At the LDA (VWN) level, ordered InSe0.5S0.5 in Pm, No. 6 (-3% uniaxial strain along [100]) shows a calculated bandgap energy of 0.45 eV.

According to GGA-PBE, MgCd2SSe2 in Imm2 has a formation energy per atom of -0.87 eV/atom.